DFT results

1. LiHfPd$_{6}$ (P4/mmm): r2SCAN mean Bader basin volume (Li) 3.3 Å³, mean Bader basin volume (Hf) 12.1 Å³, mean Bader basin volume (Pd) 17.7 Å³
2. La$_{2}$Pd$_{5}$Si (I4mm): r2SCAN energy of formation -0.83 eV/atom
3. ZrVIr (Imma): r2SCAN (remark: metallic, and in good metals electrons carry most of the heat) electronic thermal conductivity by Wiedemann Franz at 300 K 24 W/(m K), bulk over shear modulus 2.62, longitudinal sound speed 5.39 km/s, transverse sound speed 2.71 km/s, mean sound speed 3.04 km/s, Debye temperature 356 K, minimum lattice thermal conductivity 0.93 W/(m K)
4. Co$_{5}$Ni$_{4}$Ir (P1): r2SCAN elastic constant (C45) -0.5 GPa, elastic constant (C46) 1.8 GPa, elastic constant (C56) 6.2 GPa
5. La3MgPd8 (R3m): r2SCAN states at the Fermi level 0.37 per eV per atom
6. Y$_{2}$RhIr$_{4}$Ge$_{3}$ (P$\bar{4}$m2): r2SCAN reflectance (450 nm) 50 %, reflectance (550 nm) 51 %, reflectance (633 nm) 53 %, reflectance (650 nm) 55 %
7. ScCu$_{2}$Si (Cmcm): r2SCAN interband ε2 (0.5 eV) 29, interband ε2 (0.75 eV) 18, interband ε2 (1 eV) 11, interband ε2 (1.25 eV) 16, interband ε2 (1.5 eV) 20, interband ε2 (2 eV) 21
8. Na2CeThTe4 (P2/m): r²SCAN+rVV10 electrons per atom (filled shells, Te 5s) 1.7, band centre from the Fermi level (filled shells, Te 5s) -11.84 eV, electrons per atom (filled shells, Te 5p) 4.7, band centre from the Fermi level (filled shells, Te 5p) -3.45 eV